Calculated properties

Fr5HF4 (I4/m), (001) surface, 12.3 Å film by DFT-HSE06 -> surface energy 0.09 J/m²
KNaPdS2 (No. 36), neutral Pd vacancy (V_Pd), supercell of 50 atoms by DFT-PBEsol (remark: doubtful: the moment doesn't fit the electron count, so bands are partly filled on this k-mesh) -> calculated widest gap near the Fermi level 1.046 eV, calculated gap between filled and empty levels 0.000 eV